DFT results

CsK$_{2}$BS$_{3}$ (space group Pmmn, #59)
functional: r²SCAN+rVV10
n-type DOS effective mass: 0.51 m0
effective density of states in the conduction band at 300 K: 9.2e+18 per cm³
gap to the next-higher conduction band: 0.25 eV
hole effective mass: 1.8 m0
effective hole mass for density of states calculations: 1.8 m0
hole effective density of states (Nv) at 300 K: 6e+19 per cm³

Ba$_{2}$NpO$_{2}$(PO$_{4}$)$_{2}$ (space group C2/m, #12)
functional: r2SCAN
n-type DOS effective mass: 11 m0
effective density of states in the conduction band at 300 K: 8.7e+20 per cm³
energy separation to the next conduction band of the same spin: 0.00 eV
separation between the spin-up and spin-down conduction band minima: 0.31 eV
effective hole mass for density of states calculations: 28 m0
hole effective density of states (Nv) at 300 K: 3.7e+21 per cm³

Rb$_{2}$Ag(BF$_{4}$)F$_{2}$ (space group P1, #1)
functional: r2SCAN
n-type DOS effective mass: 0.75 m0
effective density of states in the conduction band at 300 K: 1.6e+19 per cm³
gap to the next-higher conduction band: 3.58 eV
hole effective mass: 17 m0
effective hole mass for density of states calculations: 20 m0
hole effective density of states (Nv) at 300 K: 2.3e+21 per cm³

Ca$_{2}$Sn$_{3}$O$_{8}$ (space group P6$_{3}$mc, #186)
functional: r2SCAN
n-type DOS effective mass: 0.37 m0
effective density of states in the conduction band at 300 K: 5.6e+18 per cm³
gap to the next-higher conduction band: 1.04 eV
hole effective mass: 21 m0
effective hole mass for density of states calculations: 26 m0
hole effective density of states (Nv) at 300 K: 3.3e+21 per cm³

CsRb$_{3}$Os$_{2}$O$_{8}$ (space group P$\bar{3}$m1, #164)
functional: r2SCAN
n-type DOS effective mass: 12 m0
effective density of states in the conduction band at 300 K: 1e+21 per cm³
energy separation to the next conduction band of the same spin: 0.00 eV
hole effective mass: 21 m0
effective hole mass for density of states calculations: 18 m0
hole effective density of states (Nv) at 300 K: 1.9e+21 per cm³

PrAlO3 (space group R-3c)
functional: r2SCAN
n-type DOS effective mass: 1.2 m0
effective density of states in the conduction band at 300 K: 3.2e+19 per cm³
gap to the next-higher conduction band: 0.00 eV
hole effective mass: 1.9 m0
effective hole mass for density of states calculations: 6.8 m0
hole effective density of states (Nv) at 300 K: 4.4e+20 per cm³

Rb3PrAc2Se6 (space group C2/m)
functional: r²SCAN+rVV10
n-type DOS effective mass: 1.1 m0
effective density of states in the conduction band at 300 K: 2.9e+19 per cm³
gap to the next-higher conduction band: 0.34 eV
hole effective mass: 1.3 m0
effective hole mass for density of states calculations: 1.9 m0
hole effective density of states (Nv) at 300 K: 6.6e+19 per cm³

PdGaCrO$_{6}$ (space group P4$_{2}$nm, #102)
functional: r2SCAN
n-type DOS effective mass: 1.5 m0
effective density of states in the conduction band at 300 K: 4.8e+19 per cm³
energy separation to the next conduction band of the same spin: 0.78 eV
hole effective mass: 1.4 m0
effective hole mass for density of states calculations: 3.3 m0
hole effective density of states (Nv) at 300 K: 1.5e+20 per cm³